{"compound": "ThZrTiO6", "space_group": "Cm", "system": "-1.6% uniaxial strain along [100]", "method": "HSE06", "maximum first-shell bond length around thorium [Å]": 2.357, "mean ε_trans [%]": 0.561}